Calculated properties

Formula & System & Method & Remark & Result \\
\hline
isolated neutral Ru–Ir atom pair & most stable electronic state found within the spin-unrestricted approach & scalar-relativistic MP2 & unlike r2SCAN's & net number of unpaired spins at a separation of 1 Å 5 \\
isolated neutral Si–Zr atom pair & most stable electronic state found within the spin-unrestricted approach & scalar-relativistic r²SCAN & - & net number of unpaired spins at a separation of 0.2 Å 0.00; net number of unpaired spins at a separation of 0.25 Å 0.00; net number of unpaired spins at a separation of 0.3 Å 0.00; net number of unpaired spins at a separation of 0.35 Å 0.00; net number of unpaired spins at a separation of 0.4 Å 0.00; net number of unpaired spins at a separation of 0.45 Å 0.00 \\
isolated neutral Na–Rb atom pair & most stable electronic state found within the spin-unrestricted approach & scalar-relativistic PBE0 & unlike r2SCAN's & net number of unpaired spins at a separation of 0.8 Å 0.00 \\
isolated neutral Mn–Co atom pair & most stable electronic state found within the spin-unrestricted approach & scalar-relativistic PBE0 & unlike r2SCAN's & net number of unpaired spins at a separation of 2 Å 8 \\
isolated neutral K–Tl atom pair & most stable electronic state found within the spin-unrestricted approach & scalar-relativistic r²SCAN & - & net number of unpaired spins at a separation of 2.2 Å 2; net number of unpaired spins at a separation of 2.4 Å 2; net number of unpaired spins at a separation of 2.6 Å 2; net number of unpaired spins at a separation of 2.8 Å 2; net number of unpaired spins at a separation of 3 Å 2 \\
isolated neutral Ar–Ca atom pair & most stable electronic state found within the spin-unrestricted approach & scalar-relativistic r²SCAN & - & net number of unpaired spins at a separation of 2.6 Å 0.00; net number of unpaired spins at a separation of 2.8 Å 0.00; net number of unpaired spins at a separation of 3 Å 0.00; net number of unpaired spins at a separation of 3.25 Å 0.00; net number of unpaired spins at a separation of 3.5 Å 0.00; net number of unpaired spins at a separation of 3.75 Å 0.00 \\
homonuclear pair of neutral chlorine atoms in isolation & most stable electronic state found within the spin-unrestricted approach & scalar-relativistic r²SCAN & - & net number of unpaired spins at a separation of 1.6 Å 0.00; net number of unpaired spins at a separation of 1.8 Å 0.00; net number of unpaired spins at a separation of 2 Å 0.00 \\
isolated neutral Co–Mo atom pair & most stable electronic state found within the spin-unrestricted approach & scalar-relativistic ωB97M-V & unlike r2SCAN's & net number of unpaired spins at a separation of 0.6 Å 3; net number of unpaired spins at a separation of 1.5 Å 1 \\
isolated neutral Ti–Y atom pair & most stable electronic state found within the spin-unrestricted approach & scalar-relativistic r²SCAN & - & net number of unpaired spins at a separation of 0.6 Å 1; net number of unpaired spins at a separation of 0.7 Å 1; net number of unpaired spins at a separation of 0.8 Å 1; net number of unpaired spins at a separation of 0.9 Å 1; net number of unpaired spins at a separation of 1 Å 3; net number of unpaired spins at a separation of 1.1 Å 3 \\
isolated neutral Pd–Bi atom pair & most stable electronic state found within the spin-unrestricted approach & scalar-relativistic r²SCAN & - & net number of unpaired spins at a separation of 1.6 Å 3; net number of unpaired spins at a separation of 1.8 Å 1; net number of unpaired spins at a separation of 2 Å 1; net number of unpaired spins at a separation of 2.2 Å 1; net number of unpaired spins at a separation of 2.4 Å 3 \\
isolated neutral K–Mn atom pair & most stable electronic state found within the spin-unrestricted approach & scalar-relativistic MP2 & less sure, as one determinant describes the pair poorly; unlike r2SCAN's & net number of unpaired spins at a separation of 2.2 Å 6 \\
an isolated pair of neutral Al and Y atoms & lowest electronic state found, spin-unrestricted & scalar-relativistic MP2 & less sure, as one determinant describes the pair poorly; unlike r2SCAN's & net number of unpaired spins at a separation of 2.4 Å 4 \\